First-principles data

When the recoil ejection of O from the surface of fluorinated monoclinic HfO₂(1̄11) surface with 18.3 F atoms per nm² (kick along the outward normal to the O atom, which has 4 O-Hf bonds to the surface and lies 2.94 Å below the highest atom, 1.31 nm² cell at 0 K, one trajectory after a recoil of 18.95 eV) is calculated with r2SCAN molecular dynamics, the E_kin,⊥ of the O atom at 3.61 fs is 17.37 eV, the E_kin,⊥ of the O atom at 7.53 fs is 13.09 eV, the E_kin,⊥ of the O atom at 11.42 fs is 8.26 eV, the E_kin,⊥ of the O atom at 17.45 fs is 4.51 eV, the E_kin,⊥ of the O atom at 24.92 fs is 2.66 eV and the E_kin,⊥ of the O atom at 35.44 fs is 1.56 eV.